A (1 1 0) slab of cubic strontium boride (SrB₆) (Pm-3m) (5.9 Å slab) was studied in SevenNet-0+D3(BJ) (machine-learned potential), where its surface energy equals 2.60 J m⁻².
the (1 0 0) tetragonal SiHfO₄ surface (P4/nbm) (7.5 Å slab) was studied in SevenNet-l3i5 (machine-learned potential), where its surface energy equals 0.76 J m⁻².
the (0001) trigonal TaNb₂Ru₉ surface (P-3m1) (6.7 Å slab) was studied in SevenNet-0 (machine-learned potential), where its surface energy equals 2.16 J m⁻².
Within DFT (r2SCAN), the (1 1 0) B2 rhodium aluminide surface (Pm-3m) (8.5 Å slab) is found to have a surface energy of 2.04 J m⁻².